Computed values

Compound & Symmetry & System & Functional & Remark & Result & experimental value \\
\hline
AlBN$_2$ & Cm & at 12 GPa & HSE06@PBE & - & calculated E$_g$^dir 3.876 eV & - \\
IrNi3GeSi3 & Pm & - & r2SCAN & doubtful: it includes the strain energy of another functional's geometry & formation energy from the elements -0.48 eV atom⁻¹ & - \\
Zr$_2$Sn$_2$S$_7$Se & P3m1 & - & PBE+D3(BJ) & - & electron band mass 0.62 m0 & - \\
CaB2SnO6 & R-3 & - & PBE & doubtful & directionally averaged hole effective mass (harmonic mean) 2.643 m0 & - \\
CoPt$_2$NiGe$_4$ & Pm & - & PBEsol & - & formation energy from the elements -0.44 eV atom⁻¹ & - \\
SrInVO$_4$ & I4mm & at 2.5 GPa & r2SCAN & doubtful: the cells may be in different spin or electronic states, so their differences needn't come from the stated change & cell length a 3.782 Å; unit cell dimension c 12.58 Å; ρ 5.859 g/cm^3; average distance from each atom to its closest neighbor 2.064 Å; shortest center-to-vertex distance in the In coordination polyhedron 2.433 Å; longest In bond length in the first coordination shell 2.713 Å & - \\
Nb$_2$O$_5$ & Pmm2 & +4.5% biaxial strain in the (001) plane & GLLB-SC & - & calculated energy gap 3.12 eV & Nb2O5 (phase not stated): band gap 3.4 eV (n-type) \\
BiSb$_3$Se$_3$Te$_3$ & R3m & - & PBE+D3(BJ) & - & formation energy from the elements -0.22 eV atom⁻¹ & - \\
ZrTi$_2$NbSi$_8$ & Amm2 & - & LDA & doubtful: it includes the strain energy of another functional's geometry & formation energy from the elements -0.64 eV atom⁻¹ & - \\
Ta$_2$NbCN$_2$ & Pm & on the lattice of Ta2VCN2 & PBEsol & - & density of states within about 0.2 eV of the Fermi energy 0.225 states/eV per atom & - \\
4H-Ag & - & started as P63/mmc & PBEsol & - & density of states within about 0.2 eV of the Fermi energy 0.273 states/eV per atom; shear modulus (VRH average) 34.30 GPa; Hill Young's modulus E$_H$ 93.78 GPa; Poisson's ratio (Voigt–Reuss–Hill average) 0.367; longitudinal wave speed c$_L$ in a polycrystal 3.899 km s⁻¹; polycrystalline shear wave velocity 1.786 km s⁻¹ & Ag (Fm-3m): shear modulus 27 GPa (approximate), Young's modulus 83 GPa (bulk reference value), longitudinal speed of sound 3704 m/s (isotropic, derived from tabulated elastic moduli), transverse speed of sound 1.61 km/s (isotropic); Ag (phase not stated): Poisson's ratio 0.37 (drawn, annealed) \\
GeSi$_4$C$_5$ & R3m & +3% biaxial strain in the (0001) plane, other dimensions held & LDA & - & directionally averaged hole effective mass (harmonic mean) 0.548 m0 & - \\
SiO2 & C2/c & -0.8% biaxial strain in the (010) plane & HSE06 & - & calculated energy gap 7.39 eV & unstrained SiO2 (phase not stated): band gap 9.0 eV (300 K) \\
Sc$_2$InN$_3$ & I4/mmm & -1.5% uniaxial strain along [001] & PBE & - & atomic volume 12.0 Å^3/atom & - \\
HfZr$_3$Au$_6$In$_6$ & I-42m & -1.6% biaxial strain in the (001) plane & PBE & - & density of states within about 0.4 eV of the Fermi energy 0.642 states/eV per atom; half-trace of the in-plane stress tensor (compression negative) -2.404 GPa & - \\
NbPBr & P-6m2 & - & PBE+D3(BJ) & doubtful & density of states within about 0.2 eV of the Fermi energy 0.399 states/eV per atom & - \\
Bi4Ti3O12 & C2/m & - & PBE & - & electron band mass 0.63 m0 & - \\
AuAg$_3$Sn$_4$ & C2/m & - & PBEsol & - & atomic volume 22.5 Å^3/atom & - \\
SnS$_2$ & - & 2D sheet, +4% uniaxial strain along a shortest lattice vector & r2SCAN+D3(BJ) & - & minimum optical phonon frequency ω$_{min}$ at the Γ point (imaginary modes negative) 183.5 cm⁻¹ & - \\
Ta$_3$SbSe$_{10}$ & Pmm2 & - & SevenNet-l3i5 (machine-learned potential) & - & formation energy from the elements -0.30 eV atom⁻¹ & - \\
ZrVS$_4$ & P-3m1 & -0.5% biaxial strain in the (0001) plane & PBE+D3(BJ) & - & out-of-plane strain normal to (0001) 0.200 % & - \\
Mg$_2$SnSiN$_4$ & I-4 & - & GW (G0W0@PBE) & - & calculated E$_g$^dir 3.909 eV & - \\
GaAl$_2$BN$_4$ & Pm & - & PBE & - & directionally averaged hole effective mass (harmonic mean) 0.735 m0 & - \\
WGeSiO$_6$ & P2 & - & PBE & - & ρ 3.708 g/cm^3; average distance from each atom to its closest neighbor 1.697 Å; cell length a 5.468 Å; lattice parameter b 5.531 Å; unit cell dimension c 5.788 Å; conventional unit-cell parameter β 103.2 ° & - \\